{"formula": "Hf5Os4Co", "sg": "P4/mmm", "xc": "SevenNet-l3i5 (machine-learned potential)", "volume [Å³/atom]": 17}
{"formula": "In6AlP3As4", "sg": "R3m", "xc": "SevenNet-l3i5 (machine-learned potential)", "volume [Å³/atom]": 22}